Computed values

Formula & Symmetry & Functional & Remark & Result \\
\hline
RbScSe$_2$ & R-3m & r2SCAN+rVV10 & - & reaction energy ΔE$_{rxn}$ for decomposition releasing Se(s) 3.57 eV per Se atom; first-stage gravimetric selenium release capacity 13.7 % \\
Ba$_2$ZrSe$_4$ & I4/mmm & r2SCAN+rVV10 & the crystal is unstable & reaction energy ΔE$_{rxn}$ for decomposition releasing Se(s) 1.12 eV per Se atom \\
Tl$_2$InAlSe$_4$ & I-42m & r2SCAN+rVV10 & - & reaction energy ΔE$_{rxn}$ for decomposition releasing Se(s) 1.32 eV per Se atom; first-stage gravimetric selenium release capacity 18.2 % \\
NaInSe$_2$ & R-3m & r2SCAN+rVV10 & - & reaction energy ΔE$_{rxn}$ for decomposition releasing Se(s) 1.29 eV per Se atom; first-stage gravimetric selenium release capacity 13.4 % \\
K3VSe4 & Pnma & r2SCAN+rVV10 & - & reaction energy ΔE$_{rxn}$ for decomposition releasing Se(s) 1.22 eV per Se atom; first-stage gravimetric selenium release capacity 12.2 % \\
CsCuHfSe3 & Cmcm & r2SCAN+rVV10 & - & reaction energy ΔE$_{rxn}$ for decomposition releasing Se(s) 1.39 eV per Se atom; first-stage gravimetric selenium release capacity 3.9 % \\